Simulation summary

Calculations on the reaction iPr-amd* → CH3CH(CH3)NC(CH2)NCH(CH3)CH3* + H* on Ni/Si-terminated NiSi(111) (iPr-amd: N,N'-diisopropylacetamidinate) with harmonic transition-state theory on optB88-vdW//rev-vdW-DF2 (remark: the same calculation in rev-vdW-DF2 missed its lab check on barriers) yield a log10(k1/s⁻¹), forward step, T = 200 °C of 0.4, a log10(k1/s⁻¹), forward step, T = 300 °C of 2.7, a log10(k1/s⁻¹), forward step, T = 400 °C of 4.3 and a log10 kb (s⁻¹ per site, unit coverages) at 300 °C of 3.5. Calculations on the polar Pca2₁ phase of ZrO₂ with 6.25 cat.% Y and compensating vacancies on 1.56% of O sites ((111) thin film, in-plane biaxial strain -1%, one Zr₃₀Y₂O₆₃ quasirandom supercell, homogeneous ferroelectric switching with the path passing through the tetragonal polymorph) with r2SCAN+rVV10 (remark: not checked against measurements) yield a ΔEsw (switching barrier) of 32.4 meV per formula unit, an energy difference between the reversed and initial states at fixed dopant positions of 15.5 meV per formula unit, a spontaneous polarisation along c, taken as half the switched charge of 49.7 μC/cm2 and a Ps along the film normal of 29.2 μC/cm2. Calculations on the ligand transfer F* + SiCl3(CH3) → Cl* + SiFCl2(CH3), which hands Cl to a top Al atom (originally bonded to 3 O and 3 F) on (0001) surface of fluorinated α-Al₂O₃, 15.3 F atoms/nm² (1.37 nm² supercell) with rev-vdW-DF2//r2SCAN+rVV10 (remark: not checked against measurements; a surface atom is also pulled from its site; the product has a lower form) yield a reaction energy from the separated reactants to the separated products of 2.04 eV and a reaction energy of the product desorption step of 0.51 eV. With r2SCAN+rVV10, we obtain for tetragonal (P42/nmc) ZrO₂:In with In at a cation-site fraction of 6.25% and compensating V_O at an O-site fraction of 1.56% (film constrained in plane to the (001) net of the polar phase, biaxially strained by -2%, own lowest-energy orientation, alloy modeled by one Zr₃₀In₂O₆₃ SQS) (remark: not checked against measurements) a ⟨ε∞⟩ of 5.07.